Simulation summary

Crystal, Space group, Theory, Formation energy from the elements [eV/atom]
In3GaP4, R3m, DFT (PBEsol), -0.23